MgPd5Al4 in P4/mmm by rev-vdW-DF2 → density of electronic states g(E) within roughly 0.2 eV on either side of the Fermi level 0.351 states/eV per atom
Ni2AuIn2 in P4/mbm, (100) surface, 13.7 Å film by GGA-PBEsol → specific surface energy 1.56 J m⁻²